DFT results

r2SCAN gives Fe4HfGe6 (I-42m) a calculated band gap E_g of 0.00 eV.